Relaxed structures from a DFT study of Cu at the coincidence interface of Rh(111) with two sheets of graphene

They can include metastable forms and reference structures, such as a clean host or a free molecule. Learned potentials proposed many of the starting structures, and made any amorphous part.

A slab (C64CuRh90), relaxed in r2SCAN+rVV10 with the first 45 atoms held:
155
Lattice="9.3746 2.3196 0 -6.6962 6.9589 0 0 0 32.23" pbc="T T F"
C -3.356 3.497 9.67
C 5.347 3.485 9.67
C 4 3.873 9.671
C 6.356 4.457 9.671
C 3.663 5.233 9.67
C 4.673 6.205 9.671
C 5.68 2.144 9.925
C 3.005 2.914 9.928
C 7.684 4.075 9.928
C -2.361 4.456 9.925
C 2.336 5.615 9.925
C 4.34 7.546 9.928
C 4.676 1.186 10.109
C 3.344 1.572 10.128
C 7.012 1.767 10.12
C -0.698 2.72 10.128
C 8.012 2.727 10.109
C 1.674 3.304 10.109
C -1.03 4.066 10.109
C 1.343 4.65 10.12
C -2.7 5.798 10.12
C -4.032 6.185 10.109
C 2.008 6.963 10.109
C 3.008 7.923 10.128
C 2.346 0.584 10.385
C 0.992 0.979 10.434
C 0.657 2.349 10.385
C 9.347 2.323 10.385
C -0.012 5.023 10.369
C -0.347 6.391 10.406
C -1.7 6.785 10.369
C 0.67 7.366 10.369
Rh 0.968 2.531 12.643
Rh 9.034 2.502 12.643
Rh -0.329 4.842 12.638
Rh -4.348 7.182 12.643
Rh -1.699 7.15 12.638
Rh 0.985 7.182 12.638
Rh -1.703 2.513 12.715
Rh 3.668 2.546 12.715
Rh 6.334 2.536 12.712
Rh -3.027 4.827 12.712
Rh 5.01 4.845 12.739
Rh 2.348 4.853 12.712
Rh 3.69 7.157 12.715
C 5.337 3.402 6.536
C 5.002 4.756 6.499
C 3.662 5.143 6.53
C 6.007 5.723 6.526
C 4.332 2.437 6.591
C 2.993 2.823 6.609
C -2.029 3.017 6.579
C 6.676 3.016 6.586
C -1.025 3.982 6.648
C 7.68 3.983 6.601
C 2.658 4.177 6.587
C -3.703 4.757 6.574
C -2.699 5.722 6.646
C 3.328 6.496 6.576
C 1.989 6.882 6.647
C 4.332 7.463 6.592
C -0.356 1.277 6.665
C 1.989 1.857 6.671
C 0.649 2.243 6.678
C 0.315 3.597 6.672
C 1.32 4.563 6.653
C -1.36 5.336 6.672
C 0.985 5.916 6.674
C -0.355 6.302 6.701
C -5.377 6.495 6.66
C -3.034 7.076 6.67
C -4.373 7.462 6.675
C -0.69 7.656 6.679
C -2.029 8.043 6.657
C 1.654 8.236 6.667
C 0.314 8.623 6.653
C 2.658 9.202 6.672
Rh 5.011 1.739 14.849
Rh -1.675 4.08 14.849
Rh 0.986 4.061 14.84
Rh -3.035 6.402 14.841
Rh -0.347 6.392 14.84
Rh 1.007 8.712 14.841
Rh -0.337 1.75 14.86
Rh 2.325 1.746 14.859
Rh 3.661 4.066 14.86
Rh 6.361 4.068 14.858
Rh -5.704 6.399 14.861
Rh 2.32 6.4 14.851
Rh 5.004 6.404 14.86
Rh 0.993 0.979 17.022
Rh 3.677 0.979 17.02
Rh -3.03 3.3 17.017
Rh -0.35 3.305 17.022
Rh 2.331 3.299 17.02
Rh 5.011 3.3 17.02
Rh 7.685 3.301 17.02
Rh -4.36 5.614 17.03
Rh -1.686 5.62 17.011
Rh 0.991 5.62 17.011
Rh 3.664 5.614 17.027
Rh -0.348 7.939 17.013
Rh 2.328 7.941 17.027
Rh -1.683 2.526 19.217
Rh 0.989 2.525 19.22
Rh 3.667 2.526 19.218
Rh 6.352 2.524 19.214
Rh 9.029 2.528 19.222
Rh -0.347 4.843 19.212
Rh 2.327 4.845 19.216
Rh 5.013 4.847 19.209
Rh -3.022 4.851 19.216
Rh -4.367 7.17 19.218
Rh -1.685 7.167 19.213
Rh 0.993 7.163 19.211
Rh 3.672 7.169 19.213
Rh -0.349 1.753 21.413
Rh 2.324 1.757 21.419
Rh 5.011 1.754 21.412
Rh -1.686 4.076 21.408
Rh 0.996 4.074 21.408
Rh 3.674 4.074 21.411
Rh 6.356 4.08 21.414
Rh -5.702 6.39 21.415
Rh -3.023 6.394 21.412
Rh -0.344 6.384 21.414
Rh 2.335 6.395 21.41
Rh 5.009 6.393 21.41
Rh 0.991 8.711 21.412
Cu -0.346 3.302 23.543
Rh 0.978 0.984 23.581
Rh 3.671 0.981 23.585
Rh -3.015 3.312 23.58
Rh 2.324 3.293 23.584
Rh 5.011 3.302 23.584
Rh 7.685 3.312 23.584
Rh -4.363 5.624 23.577
Rh -1.673 5.617 23.585
Rh 1 5.607 23.584
Rh 3.675 5.619 23.574
Rh -0.346 7.937 23.586
Rh 2.329 7.939 23.577
Rh -1.675 2.541 25.698
Rh 0.976 2.532 25.698
Rh 3.673 2.534 25.73
Rh 6.352 2.524 25.73
Rh 9.023 2.534 25.719
Rh -0.342 4.833 25.698
Rh 2.331 4.843 25.72
Rh -3.019 4.85 25.72
Rh 5.015 4.853 25.726
Rh -4.371 7.17 25.726
Rh -1.692 7.168 25.731
Rh 0.994 7.162 25.727
Rh 3.671 7.168 25.724

A slab (C64CuRh91), relaxed in r2SCAN+rVV10 with the first 45 atoms held:
156
Lattice="9.3746 2.3196 0 -6.6962 6.9589 0 0 0 32.23" pbc="T T F"
C -3.356 3.497 9.67
C 5.347 3.485 9.67
C 4 3.873 9.671
C 6.356 4.457 9.671
C 3.663 5.233 9.67
C 4.673 6.205 9.671
C 5.68 2.144 9.925
C 3.005 2.914 9.928
C 7.684 4.075 9.928
C -2.361 4.456 9.925
C 2.336 5.615 9.925
C 4.34 7.546 9.928
C 4.676 1.186 10.109
C 3.344 1.572 10.128
C 7.012 1.767 10.12
C -0.698 2.72 10.128
C 8.012 2.727 10.109
C 1.674 3.304 10.109
C -1.03 4.066 10.109
C 1.343 4.65 10.12
C -2.7 5.798 10.12
C -4.032 6.185 10.109
C 2.008 6.963 10.109
C 3.008 7.923 10.128
C 2.346 0.584 10.385
C 0.992 0.979 10.434
C 0.657 2.349 10.385
C 9.347 2.323 10.385
C -0.012 5.023 10.369
C -0.347 6.391 10.406
C -1.7 6.785 10.369
C 0.67 7.366 10.369
Rh 0.968 2.531 12.643
Rh 9.034 2.502 12.643
Rh -0.329 4.842 12.638
Rh -4.348 7.182 12.643
Rh -1.699 7.15 12.638
Rh 0.985 7.182 12.638
Rh -1.703 2.513 12.715
Rh 3.668 2.546 12.715
Rh 6.334 2.536 12.712
Rh -3.027 4.827 12.712
Rh 5.01 4.845 12.739
Rh 2.348 4.853 12.712
Rh 3.69 7.157 12.715
Cu 4.971 4.919 4.364
C 4.991 4.844 6.396
C 3.976 3.868 6.515
C 6.344 4.454 6.514
C 4.652 6.212 6.51
C 5.661 2.136 6.616
C 4.318 2.521 6.601
C -2.036 3.104 6.6
C 6.668 3.103 6.6
C 2.643 4.263 6.603
C -2.374 4.459 6.617
C -3.714 4.849 6.599
C 2.31 5.618 6.62
C 3.314 6.588 6.601
C -0.367 1.365 6.727
C 3.316 1.558 6.697
C 1.977 1.945 6.728
C -0.701 2.718 6.697
C 8.004 2.718 6.696
C 1.642 3.298 6.698
C 0.303 3.685 6.719
C -0.032 5.037 6.712
C -1.372 5.424 6.696
C 0.974 6.004 6.698
C -4.05 6.198 6.696
C -5.389 6.585 6.727
C -1.706 6.778 6.71
C -3.044 7.164 6.717
C 0.639 7.358 6.711
C -0.702 7.746 6.695
C 2.982 7.938 6.697
C 1.642 8.323 6.718
C 0.973 0.978 6.76
Rh 5.012 1.739 14.85
Rh -1.675 4.08 14.85
Rh 0.987 4.06 14.84
Rh -3.033 6.402 14.84
Rh -0.346 6.392 14.841
Rh 2.319 6.397 14.85
Rh 1.006 8.713 14.84
Rh -0.337 1.749 14.86
Rh 2.325 1.747 14.859
Rh 3.661 4.064 14.859
Rh 6.361 4.068 14.859
Rh -5.705 6.401 14.859
Rh 5.008 6.404 14.859
Rh 0.992 0.98 17.024
Rh 3.676 0.979 17.02
Rh -3.028 3.3 17.02
Rh -0.35 3.305 17.02
Rh 2.332 3.3 17.024
Rh 5.011 3.301 17.021
Rh 7.687 3.3 17.024
Rh -4.365 5.618 17.023
Rh -1.687 5.619 17.014
Rh 0.992 5.618 17.014
Rh 3.671 5.617 17.02
Rh -0.347 7.939 17.014
Rh 2.327 7.934 17.02
Rh -1.684 2.524 19.218
Rh 0.992 2.525 19.221
Rh 3.668 2.526 19.218
Rh 6.352 2.523 19.214
Rh 9.031 2.527 19.22
Rh -0.348 4.845 19.213
Rh 2.328 4.846 19.214
Rh 5.01 4.846 19.211
Rh -3.023 4.85 19.214
Rh -4.365 7.168 19.221
Rh -1.686 7.167 19.213
Rh 0.994 7.165 19.213
Rh 3.673 7.169 19.218
Rh -0.347 1.754 21.417
Rh 2.334 1.755 21.417
Rh 5.012 1.754 21.412
Rh -1.685 4.074 21.412
Rh 0.994 4.075 21.413
Rh 3.673 4.074 21.412
Rh 6.35 4.074 21.412
Rh -5.702 6.392 21.417
Rh -3.022 6.392 21.413
Rh -0.345 6.393 21.411
Rh 2.334 6.393 21.412
Rh 5.012 6.392 21.412
Rh 0.993 8.712 21.413
Rh 0.994 0.981 23.585
Rh 3.673 0.981 23.584
Rh -3.024 3.301 23.583
Rh -0.346 3.302 23.584
Rh 2.333 3.302 23.585
Rh 5.011 3.301 23.583
Rh 7.689 3.3 23.585
Rh -4.362 5.62 23.585
Rh -1.684 5.62 23.585
Rh 0.993 5.621 23.585
Rh 3.672 5.621 23.583
Rh -0.346 7.939 23.585
Rh 2.332 7.94 23.584
Rh -1.686 2.528 25.733
Rh 0.993 2.529 25.733
Rh 3.671 2.529 25.733
Rh 6.349 2.529 25.733
Rh 9.028 2.529 25.733
Rh -3.025 4.848 25.733
Rh -0.347 4.848 25.734
Rh 2.332 4.849 25.733
Rh 5.01 4.848 25.733
Rh -4.365 7.168 25.733
Rh -1.687 7.168 25.734
Rh 0.993 7.168 25.734
Rh 3.672 7.168 25.733

A slab (C64CuRh91), relaxed in r2SCAN+rVV10 with the first 45 atoms held:
156
Lattice="9.3746 2.3196 0 -6.6962 6.9589 0 0 0 32.23" pbc="T T F"
C -3.356 3.497 9.67
C 5.347 3.485 9.67
C 4 3.873 9.671
C 6.356 4.457 9.671
C 3.663 5.233 9.67
C 4.673 6.205 9.671
C 5.68 2.144 9.925
C 3.005 2.914 9.928
C 7.684 4.075 9.928
C -2.361 4.456 9.925
C 2.336 5.615 9.925
C 4.34 7.546 9.928
C 4.676 1.186 10.109
C 3.344 1.572 10.128
C 7.012 1.767 10.12
C -0.698 2.72 10.128
C 8.012 2.727 10.109
C 1.674 3.304 10.109
C -1.03 4.066 10.109
C 1.343 4.65 10.12
C -2.7 5.798 10.12
C -4.032 6.185 10.109
C 2.008 6.963 10.109
C 3.008 7.923 10.128
C 2.346 0.584 10.385
C 0.992 0.979 10.434
C 0.657 2.349 10.385
C 9.347 2.323 10.385
C -0.012 5.023 10.369
C -0.347 6.391 10.406
C -1.7 6.785 10.369
C 0.67 7.366 10.369
Rh 0.968 2.531 12.643
Rh 9.034 2.502 12.643
Rh -0.329 4.842 12.638
Rh -4.348 7.182 12.643
Rh -1.699 7.15 12.638
Rh 0.985 7.182 12.638
Rh -1.703 2.513 12.715
Rh 3.668 2.546 12.715
Rh 6.334 2.536 12.712
Rh -3.027 4.827 12.712
Rh 5.01 4.845 12.739
Rh 2.348 4.853 12.712
Rh 3.69 7.157 12.715
Cu 3.686 5.259 4.389
C 3.697 5.212 6.426
C -3.324 3.472 6.538
C 5.38 3.467 6.539
C 5.054 4.821 6.468
C -1.654 1.731 6.638
C 4.372 2.502 6.593
C 3.03 2.888 6.615
C -1.988 3.084 6.615
C 6.717 3.084 6.615
C 2.687 4.236 6.564
C -3.662 4.826 6.593
C -5.003 5.215 6.613
C 3.363 6.577 6.56
C -0.317 1.345 6.711
C 2.028 1.924 6.705
C 0.688 2.311 6.719
C 0.353 3.663 6.71
C -0.986 4.051 6.692
C 1.356 4.629 6.669
C -1.321 5.403 6.708
C -2.66 5.79 6.678
C 1.022 5.984 6.692
C -0.315 6.371 6.732
C -5.338 6.565 6.704
C -6.677 6.951 6.718
C 2.026 6.954 6.667
C -2.995 7.144 6.703
C -4.333 7.53 6.717
C -0.651 7.725 6.708
C -1.99 8.112 6.678
C 1.693 8.306 6.709
C 0.353 8.691 6.691
Rh 5.012 1.739 14.85
Rh -1.675 4.08 14.85
Rh 0.987 4.06 14.84
Rh -3.033 6.402 14.84
Rh -0.346 6.392 14.841
Rh 2.319 6.397 14.85
Rh 1.006 8.713 14.84
Rh -0.337 1.749 14.86
Rh 2.325 1.746 14.86
Rh 3.661 4.064 14.859
Rh 6.361 4.068 14.859
Rh -5.705 6.401 14.86
Rh 5.008 6.404 14.859
Rh 0.992 0.98 17.024
Rh 3.677 0.979 17.02
Rh -3.028 3.3 17.02
Rh -0.35 3.305 17.02
Rh 2.332 3.3 17.023
Rh 5.011 3.301 17.02
Rh 7.687 3.3 17.023
Rh -4.365 5.618 17.023
Rh -1.687 5.619 17.014
Rh 0.992 5.618 17.014
Rh 3.671 5.617 17.02
Rh -0.347 7.939 17.014
Rh 2.327 7.934 17.02
Rh -1.684 2.524 19.218
Rh 0.992 2.525 19.221
Rh 3.668 2.526 19.218
Rh 6.352 2.523 19.214
Rh 9.031 2.527 19.22
Rh -0.348 4.845 19.213
Rh 2.328 4.846 19.214
Rh 5.01 4.846 19.211
Rh -3.023 4.85 19.214
Rh -4.365 7.168 19.221
Rh -1.686 7.167 19.213
Rh 0.994 7.165 19.213
Rh 3.673 7.169 19.218
Rh -0.347 1.754 21.417
Rh 2.334 1.755 21.417
Rh 5.012 1.754 21.412
Rh -1.685 4.073 21.412
Rh 0.994 4.075 21.412
Rh 3.673 4.074 21.412
Rh 6.35 4.073 21.412
Rh -5.702 6.392 21.417
Rh -3.022 6.392 21.412
Rh -0.345 6.393 21.411
Rh 2.333 6.393 21.412
Rh 5.012 6.392 21.412
Rh 0.993 8.712 21.413
Rh 0.994 0.981 23.585
Rh 3.673 0.981 23.584
Rh -3.024 3.3 23.583
Rh -0.346 3.302 23.584
Rh 2.333 3.301 23.585
Rh 5.011 3.3 23.583
Rh 7.689 3.3 23.585
Rh -4.362 5.62 23.585
Rh -1.684 5.62 23.585
Rh 0.993 5.621 23.585
Rh 3.672 5.621 23.582
Rh -0.346 7.939 23.585
Rh 2.332 7.939 23.584
Rh -1.686 2.528 25.733
Rh 0.993 2.529 25.733
Rh 3.671 2.529 25.733
Rh 6.349 2.529 25.733
Rh 9.028 2.529 25.733
Rh -3.025 4.847 25.733
Rh -0.347 4.848 25.734
Rh 2.332 4.849 25.733
Rh 5.01 4.848 25.732
Rh -4.365 7.168 25.733
Rh -1.687 7.168 25.734
Rh 0.993 7.168 25.734
Rh 3.672 7.168 25.733

A slab (C64CuRh91, net moment 0.7 μB), relaxed in r2SCAN+rVV10 with the first 45 atoms held:
156
Lattice="9.3746 2.3196 0 -6.6962 6.9589 0 0 0 32.23" pbc="T T F"
C -3.356 3.497 9.67
C 5.347 3.485 9.67
C 4 3.873 9.671
C 6.356 4.457 9.671
C 3.663 5.233 9.67
C 4.673 6.205 9.671
C 5.68 2.144 9.925
C 3.005 2.914 9.928
C 7.684 4.075 9.928
C -2.361 4.456 9.925
C 2.336 5.615 9.925
C 4.34 7.546 9.928
C 4.676 1.186 10.109
C 3.344 1.572 10.128
C 7.012 1.767 10.12
C -0.698 2.72 10.128
C 8.012 2.727 10.109
C 1.674 3.304 10.109
C -1.03 4.066 10.109
C 1.343 4.65 10.12
C -2.7 5.798 10.12
C -4.032 6.185 10.109
C 2.008 6.963 10.109
C 3.008 7.923 10.128
C 2.346 0.584 10.385
C 0.992 0.979 10.434
C 0.657 2.349 10.385
C 9.347 2.323 10.385
C -0.012 5.023 10.369
C -0.347 6.391 10.406
C -1.7 6.785 10.369
C 0.67 7.366 10.369
Rh 0.968 2.531 12.643
Rh 9.034 2.502 12.643
Rh -0.329 4.842 12.638
Rh -4.348 7.182 12.643
Rh -1.699 7.15 12.638
Rh 0.985 7.182 12.638
Rh -1.703 2.513 12.715
Rh 3.668 2.546 12.715
Rh 6.334 2.536 12.712
Rh -3.027 4.827 12.712
Rh 5.01 4.845 12.739
Rh 2.348 4.853 12.712
Rh 3.69 7.157 12.715
Cu 5.054 4.912 4.377
C 5.059 4.885 6.431
C 4.046 3.91 6.514
C 6.41 4.495 6.521
C 4.721 6.25 6.519
C 5.729 2.177 6.612
C 4.388 2.561 6.591
C -1.968 3.146 6.601
C 6.736 3.142 6.595
C 2.711 4.304 6.59
C -2.305 4.499 6.622
C -3.645 4.889 6.6
C 2.378 5.659 6.611
C 3.382 6.628 6.593
C 1.041 1.019 6.738
C -0.298 1.405 6.71
C 3.385 1.598 6.678
C 2.046 1.985 6.705
C -0.632 2.758 6.685
C 8.073 2.758 6.681
C 1.71 3.338 6.677
C 0.371 3.725 6.703
C 0.037 5.078 6.704
C -1.303 5.464 6.695
C 1.042 6.044 6.687
C -3.981 6.239 6.684
C -5.32 6.625 6.709
C -1.638 6.818 6.704
C -2.976 7.204 6.704
C 0.707 7.398 6.7
C -0.633 7.785 6.688
C 3.05 7.978 6.68
C 1.711 8.364 6.701
Rh 5.012 1.739 14.85
Rh -1.675 4.08 14.85
Rh 0.987 4.06 14.84
Rh -3.033 6.402 14.84
Rh -0.346 6.392 14.841
Rh 2.319 6.397 14.85
Rh 1.006 8.713 14.84
Rh -0.337 1.749 14.86
Rh 2.325 1.747 14.859
Rh 3.661 4.064 14.859
Rh 6.361 4.068 14.859
Rh -5.705 6.401 14.86
Rh 5.008 6.404 14.859
Rh 0.992 0.98 17.024
Rh 3.676 0.979 17.02
Rh -3.028 3.3 17.02
Rh -0.35 3.305 17.02
Rh 2.332 3.3 17.024
Rh 5.011 3.301 17.021
Rh 7.687 3.3 17.023
Rh -4.365 5.618 17.023
Rh -1.687 5.619 17.014
Rh 0.992 5.618 17.014
Rh 3.671 5.617 17.02
Rh -0.347 7.939 17.014
Rh 2.327 7.934 17.02
Rh -1.684 2.524 19.218
Rh 0.991 2.525 19.221
Rh 3.668 2.526 19.218
Rh 6.352 2.523 19.214
Rh 9.031 2.527 19.221
Rh -0.348 4.845 19.213
Rh 2.328 4.846 19.214
Rh 5.01 4.846 19.211
Rh -3.023 4.85 19.214
Rh -4.365 7.168 19.221
Rh -1.686 7.167 19.213
Rh 0.994 7.165 19.213
Rh 3.672 7.169 19.218
Rh -0.347 1.754 21.417
Rh 2.334 1.755 21.417
Rh 5.012 1.754 21.412
Rh -1.685 4.073 21.412
Rh 0.994 4.075 21.413
Rh 3.673 4.074 21.412
Rh 6.35 4.073 21.412
Rh -5.702 6.392 21.417
Rh -3.022 6.392 21.413
Rh -0.346 6.393 21.411
Rh 2.333 6.393 21.412
Rh 5.012 6.392 21.412
Rh 0.993 8.712 21.413
Rh 0.994 0.981 23.585
Rh 3.673 0.98 23.585
Rh -3.024 3.3 23.583
Rh -0.346 3.301 23.585
Rh 2.333 3.301 23.585
Rh 5.011 3.3 23.583
Rh 7.689 3.3 23.585
Rh -4.363 5.62 23.585
Rh -1.684 5.62 23.586
Rh 0.993 5.621 23.586
Rh 3.672 5.62 23.583
Rh -0.346 7.939 23.586
Rh 2.332 7.939 23.585
Rh -1.687 2.528 25.734
Rh 0.993 2.529 25.733
Rh 3.671 2.529 25.734
Rh 6.348 2.529 25.734
Rh 9.028 2.529 25.734
Rh -3.025 4.847 25.734
Rh -0.347 4.848 25.734
Rh 2.332 4.849 25.733
Rh 5.01 4.848 25.733
Rh -4.365 7.167 25.734
Rh -1.687 7.168 25.735
Rh 0.993 7.168 25.734
Rh 3.672 7.168 25.734
